Computed values

Y₃Ru(PO₄)₄ [P1, no. 1] was studied in HSEsol, where its net spin moment equals 0.00 μB per atom. Within r2SCAN+rVV10, InGaTeSe [P6̄m2, no. 187] is found to have a net spin moment of 0.00 μB per atom.